Q: What does DFT (PBEsol) give for v_Cr^0 in intermetallic CrPt6Ni (P4/mmm) (supercell size: 32 atoms) (remark: doubtful: the cell isn't fully relaxed)?
A: The DOS near EF (about ±0.4 eV) is 1.356 states/eV per atom, the electron spin polarization in an energy window around EF is 26.62 %, the total magnetization of the cell is 3.557 μ_B and the largest local spin magnetic moment μ_spin is 2.176 μ_B.

Task: estimate the optB88-vdW result for Au_Ag^0 (next to 7 Ag, 2 Au and 2 Sn) in intermetallic Au3Ag7Sn (P3m1) (supercell size: 33 atoms).
Answer: DOS near EF (about ±0.4 eV) 0.291 states/eV per atom

Task: estimate the DFT (LDA) result for 1T-niobium(IV) sulfide.
Answer: DOS near EF (about ±0.4 eV) 0.532 states/eV per atom

Task: estimate the DFT (PBEsol) result for Hf2In (P21/m) (remark: doubtful: it relaxed to a cell whose proportions differ from the given one's by over 8%).
Answer: DOS near EF (about ±0.4 eV) 0.778 states/eV per atom, G_VRH 50.28 GPa, modulus of elasticity (Hill average) 131.3 GPa, νH 0.305, longitudinal acoustic velocity (polycrystalline average) 3.812 km/s and S-wave velocity of the polycrystalline material 2.018 km/s

Q: What does DFT (r2SCAN) give for V substituting for Cr in TiCr (P63/mmc) (1 in 18)?
A: The DOS near EF (about ±0.4 eV) is 1.327 states/eV per atom.

Task: estimate the r2SCAN+rVV10 result for v_Zr^0 in intermetallic ZrRuPdGa (I-4m2) (supercell size: 32 atoms).
Answer: DOS near EF (about ±0.4 eV) 0.397 states/eV per atom

Task: estimate the r2SCAN+SOC result for a neutral Ta vacancy in TaTi2Si3 (P2/m) (36-atom cell).
Answer: DOS near EF (about ±0.4 eV) 0.555 states/eV per atom

Q: What does DFT (PBEsol) give for Pd_Rh in Heusler LiRhGa2 (substituted fraction x = 1/8)?
A: The DOS near EF (about ±0.4 eV) is 0.372 states/eV per atom.

Task: estimate the PBEsol+U+D3(BJ) result for v_Pu^0 in plutonium(III) iodide (PuI3) (Cmcm) (supercell size: 24 atoms) (remark: doubtful).
Answer: DOS near EF (about ±0.4 eV) 0.745 states/eV per atom and electron spin polarization in an energy window around EF 12.67 %

Task: estimate the optB88-vdW result for intermetallic Hf5Ga (Cmmm).
Answer: DOS near EF (about ±0.4 eV) 1.027 states/eV per atom

Task: estimate the DFT (r2SCAN) result for a neutral Nb vacancy in Sr3Nb2O7 (I4/mmm) (24-atom cell).
Answer: DOS near EF (about ±0.4 eV) 0.387 states/eV per atom

Task: estimate the r2SCAN+D3(BJ) result for P_As in Cu2AsO4 (I41/amd) (substituted fraction x = 1/4).
Answer: DOS near EF (about ±0.4 eV) 0.301 states/eV per atom, electron spin polarization in an energy window around EF -99.52 %, total magnetization of the cell 4 μ_B and largest local spin magnetic moment μ_spin 0.400 μ_B

Q: What does DFT (r2SCAN) give for O_i^0 in HfZr3Sb2As2 (P3m1) (supercell size: 32 atoms)?
A: The DOS near EF (about ±0.4 eV) is 0.330 states/eV per atom.

Q: What does DFT (PBEsol) give for W_Ca in infinite-layer CaCuO2 (with 25% tungsten)?
A: The DOS near EF (about ±0.4 eV) is 0.406 states/eV per atom.

Q: What does DFT (PBEsol) give for TaWCo4 (P63mc)?
A: The DOS near EF (about ±0.4 eV) is 1.453 states/eV per atom, the G_VRH is 134.2 GPa, the modulus of elasticity (Hill average) is 349.9 GPa, the c11 is 516.0 GPa, the c12 is 199.1 GPa and the c13 is 181.9 GPa.

Task: estimate the DFT (r2SCAN) result for Sc2ZrNiCu2AlGa2 (Amm2).
Answer: DOS near EF (about ±0.4 eV) 0.625 states/eV per atom